Calculated properties

When LaRhAl4Si2 (P4/mmm) is calculated with r²SCAN, the electrons per atom (filled shells, Al 3p) is 2.0, the band centre from the Fermi level (filled shells, Al 3p) is -3.99 eV, the electrons per atom (filled shells, Si 3p) is 2.9 and the band centre from the Fermi level (filled shells, Si 3p) is -3.86 eV.
When NaPdPS4 (I4/mcm) is calculated with r²SCAN, the electrons per atom (filled shells, Pd 4d) is 8.9, the band centre from the valence band top (filled shells, Pd 4d) is -2.16 eV, the electrons per atom (filled shells, P 3p) is 2.8, the electrons per atom (filled shells, S 3p) is 4.6 and the band centre from the valence band top (filled shells, S 3p) is -3.05 eV.
We ran r²SCAN+rVV10 on SnSc$_{6}$Te$_{5}$ (C2/m, No. 12) and found that its electrons per atom (filled shells, Sc 3d) is 1.9, its band centre from the Fermi level (filled shells, Sc 3d) is -2.76 eV, its electrons per atom (filled shells, Sn 5s) is 1.4, its band centre from the Fermi level (filled shells, Sn 5s) is -8.04 eV, its electrons per atom (filled shells, Sn 5p) is 3.4 and its band centre from the Fermi level (filled shells, Sn 5p) is -2.35 eV.
When In$_{2}$ZrMg (P4/mmm, No. 123) is calculated with r²SCAN, the electrons per atom (filled shells, Zr 4d) is 3.5, the band centre from the Fermi level (filled shells, Zr 4d) is -1.90 eV, the electrons per atom (filled shells, In 5s) is 1.2, the band centre from the Fermi level (filled shells, In 5s) is -6.26 eV, the electrons per atom (filled shells, In 5p) is 2.5 and the band centre from the Fermi level (filled shells, In 5p) is -3.19 eV.
When CuAu14Zn (Amm2) is calculated with r²SCAN, the electrons per atom (filled shells, Cu 3d) is 9.8, the band centre from the Fermi level (filled shells, Cu 3d) is -2.39 eV, the electrons per atom (filled shells, Au 5d) is 9.8, the band centre from the Fermi level (filled shells, Au 5d) is -4.44 eV, the electrons per atom (filled shells, Zn 3d) is 10 and the band centre from the Fermi level (filled shells, Zn 3d) is -7.73 eV.
We ran r²SCAN on ZrHfO$_{4}$ (P2$_{1}$/c, No. 14) and found that its electrons per atom (filled shells, Hf 5d) is 1.6, its band centre from the valence band top (filled shells, Hf 5d) is -3.28 eV, its electrons per atom (filled shells, Zr 4d) is 1.7, its band centre from the valence band top (filled shells, Zr 4d) is -3.30 eV, its electrons per atom (filled shells, O 2p) is 4.9 and its band centre from the valence band top (filled shells, O 2p) is -2.28 eV.
We ran r²SCAN on CuCo$_{2}$Sc$_{5}$ (I4/mcm, No. 140) and found that its electrons per atom (filled shells, Sc 3d) is 1.9, its band centre from the Fermi level (filled shells, Sc 3d) is -1.62 eV, its electrons per atom (filled shells, Co 3d) is 8.0, its band centre from the Fermi level (filled shells, Co 3d) is -1.73 eV, its electrons per atom (filled shells, Cu 3d) is 9.7 and its band centre from the Fermi level (filled shells, Cu 3d) is -3.20 eV.
We ran r²SCAN on In$_{6}$Ni (P4/mmm, No. 123) and found that its electrons per atom (filled shells, Ni 3d) is 8.9, its band centre from the Fermi level (filled shells, Ni 3d) is -1.81 eV, its electrons per atom (filled shells, In 5s) is 1.2, its band centre from the Fermi level (filled shells, In 5s) is -5.00 eV, its electrons per atom (filled shells, In 5p) is 1.8 and its band centre from the Fermi level (filled shells, In 5p) is -3.60 eV.